DFT results

compound & space group & lab value & functional & result \\
\hline
InGaN2 & Pna21 & - & r²SCAN & theoretical density 6.63 g/cm^3; E_compound − E_competing phases 16 meV per atom; cohesive energy per atom 4.06 eV per atom \\
GaC3N5 & Pm & - & r²SCAN+rVV10 & theoretical density 2.35 g/cm^3; E_compound − E_competing phases 93 meV per atom; cohesive energy per atom 5.66 eV per atom; density of states at the Fermi level 0.05 per eV per atom \\
HfTa2W4 & C2/m & - & r²SCAN & theoretical density 17.77 g/cm^3; E_compound − E_competing phases 143 meV per atom; cohesive energy per atom 7.72 eV per atom; density of states at the Fermi level 0.85 per eV per atom \\
barium monoferrite & Cmc2_1 & density 4.806 g/cm³ (orthorhombic, X-ray density, XRD Rietveld refinement) & r²SCAN+U & theoretical density 4.77 g/cm^3; E_compound − E_competing phases -24 meV per atom \\
Y2Zn2TaN5 & P21/m & - & r²SCAN & theoretical density 6.85 g/cm^3; E_compound − E_competing phases 7 meV per atom; cohesive energy per atom 5.50 eV per atom \\
cation-ordered rock-salt lithium orthoniobate & - & - & r²SCAN & theoretical density 3.99 g/cm^3; E_compound − E_competing phases -35 meV per atom; cohesive energy per atom 5.44 eV per atom \\
Nb3N & C222_1 & - & GGA-PBEsol & theoretical density 8.31 g/cm^3; E_compound − E_competing phases 63 meV per atom; density of states at the Fermi level 0.61 per eV per atom \\
Pd5As3 & C2/c & - & r²SCAN+rVV10 & theoretical density 9.67 g/cm^3; cohesive energy per atom 4.22 eV per atom; density of states at the Fermi level 0.45 per eV per atom \\
RuInAs2 & P21/c & - & r²SCAN+rVV10 & theoretical density 7.97 g/cm^3; E_compound − E_competing phases 78 meV per atom; cohesive energy per atom 4.19 eV per atom; density of states at the Fermi level 0.14 per eV per atom \\
Cu2NiO3 & P-1 & - & r²SCAN+U & theoretical density 6.66 g/cm^3; E_compound − E_competing phases 55 meV per atom \\
Ge2TaSe4 & P-3m1 & - & r²SCAN+rVV10 & theoretical density 6.64 g/cm^3; E_compound − E_competing phases 41 meV per atom; cohesive energy per atom 4.40 eV per atom; density of states at the Fermi level 0.27 per eV per atom \\
HgCd2BeTe4 & P2_1 & - & r²SCAN+rVV10 & theoretical density 6.32 g/cm^3; E_compound − E_competing phases 15 meV per atom; cohesive energy per atom 2.56 eV per atom \\
Zr3Pt4Sb4 & P-43m & - & r²SCAN & theoretical density 9.99 g/cm^3; E_compound − E_competing phases 32 meV per atom; cohesive energy per atom 5.51 eV per atom \\
BeAlBO4 & Pc & - & r²SCAN & theoretical density 3.07 g/cm^3; E_compound − E_competing phases 56 meV per atom; cohesive energy per atom 6.48 eV per atom \\
Tl6Si2O7 & P-3 & - & r²SCAN & theoretical density 7.11 g/cm^3; E_compound − E_competing phases -67 meV per atom; cohesive energy per atom 4.48 eV per atom \\
BaB5O7N & P2_1 & - & r²SCAN & theoretical density 4.51 g/cm^3; E_compound − E_competing phases 50 meV per atom; cohesive energy per atom 6.63 eV per atom \\